Computed values

| compound | symmetry | system | theory | median energy of optical excitations [eV] |
|---|---|---|---|---|
| InKO<sub>2</sub> | P6<sub>3</sub>/mmc | - | MGGAC | 9.579 |
| Mg<sub>3</sub>S<sub>2</sub>Se<sub>2</sub>Zn | Pm | 2 + 2 superlattice | evGW@r2SCAN | 8.611 |
| LiNaS<sub>4</sub>Sc<sub>2</sub> | P3m1 | 1 + 1 superlattice | revM11 | 12.20 |
| AlGaSSe<sub>2</sub> | Pmm2 | 2 + 2 superlattice | RS-DDH | 7.327 |
| BrClH<sub>2</sub>O<sub>2</sub>Pb<sub>2</sub> | P3m1 | - | DD-RSH-CAM | 8.085 |
| Mg2SnGeO6 | C2/m | 1 + 1 superlattice | HSE06 | 11.84 |
| lanthanum sesquiselenide | P2<sub>1</sub>/m | - | r2SCAN | 5.160 |
| Ba<sub>2</sub>BrCINP | Cm | 1 + 1 superlattice | DD-RSH-CAM | 8.514 |
| KNaPo | P4/nmm | - | HSE06+BSE | 3.670 |
| K2ScInO4 | P-6m2 | 2 + 2 superlattice | HSE06 | 10.45 |
| aluminum arsenide | P4<sub>2</sub>/mnm | - | PBEsol+D3(BJ) | 4.306 |
| ST12 silicon | - | - | r2SCAN | 3.232 |